DFT results

InGaAlSb3 (Imm2) was studied in GGA-PBE, where its ρ_calc equals 4.963 g/cm³, its average distance from each atom to its closest neighbor equals 2.732 Å, its unit-cell parameter a equals 4.496 Å, its lattice parameter b equals 4.500 Å, its cell length c equals 19.08 Å and its average Sb-site bond length (4 nearest neighbors) equals 2.755 Å.